HgBeTe2 [P42/m, no. 84] by G0W0 with spin-orbit coupling → calculated energy gap 2.37 eV
K3Mg2F7 [I4/mmm, no. 139] by DFT-HSE06 → calculated energy gap 9.12 eV